With TASK, we obtain for trigonal CaAg2S2 (P-3m1, #164) a hole mass (harmonic mean over directions) of 0.586 m_e and a median energy of the optical transitions of 6.743 eV.
Calculations on tetragonal Al4SnSiTe2 (I-4, #82) (on the lattice of Al4SnSiSe2) with mBEEF yield a hole mass (harmonic mean over directions) of 0.273 m_e.
With LAK, we obtain for tetragonal Zn3Se2Te (I-4m2, #119) a hole mass (harmonic mean over directions) of 0.293 m_e and a median energy of the optical transitions of 5.553 eV.
Calculations on trigonal Fr2KI3 (P-3m1, #164) (P3m1 order with 33% unlike pairs) with r²SCAN yield a hole mass (harmonic mean over directions) of 1.984 m_e and an energy relative to the P-3m1 order with 33% unlike pairs of 0.004 meV/atom.
With r²SCAN, we obtain for orthorhombic lithium tetraselenophosphate (Li3PSe4) (Pmn21, #31) a hole mass (harmonic mean over directions) of 1.167 m_e, a shear modulus (Hill average) of 11.32 GPa, a Young's modulus (Hill average) of 29.90 GPa, a Poisson's ratio (Hill average) of 0.321 and a longitudinal speed of sound in a polycrystal of 3.609 km/s.
Calculations on hexagonal ordered Si0.5Ge0.5 (P-6m2, #187) (+1.5% biaxial strain in the (10-10) plane) with TASK yield a hole mass (harmonic mean over directions) of 0.191 m_e.
Calculations on tetragonal RbMg4Bi3 (P4/mmm, #123) with r²SCAN+D3(BJ) yield a hole mass (harmonic mean over directions) of 0.457 m_e.
With r²SCAN, we obtain for trigonal Ac2SeTeCl2 (P-3m1, #164) a hole mass (harmonic mean over directions) of 0.404 m_e, a shear modulus (Hill average) of 8.01 GPa, a Young's modulus (Hill average) of 22.87 GPa, an elastic constant C11 of 81.14 GPa and an elastic constant C12 of 78.66 GPa.